Calculated properties

zirconium (P63/mmc), Pt dissolved by RPBE on r²SCAN geometries (remark: the same calculation in r2SCAN missed its lab check on differences between solutes) => equilibrium Ea for diffusion via vacancies, from the ground-state site 2.70 eV
W (Pm-3n), dissolved Ti by optB86b-vdW on r²SCAN geometries (remark: the same calculation in r2SCAN missed its lab check on differences between solutes) => equilibrium Ea for diffusion via vacancies, from the ground-state site 6.44 eV
gold (Fm-3m), Mo dissolved by PBEsol on r²SCAN geometries (remark: the same calculation in r2SCAN missed its lab check on differences between solutes) => equilibrium Ea for diffusion via vacancies, from the ground-state site 2.22 eV
hafnium metal (P63/mmc), Ag dissolved by DFT-r2SCAN (remark: this method missed its lab check on differences between solutes) => equilibrium Ea for diffusion via vacancies, from the ground-state site 3.38 eV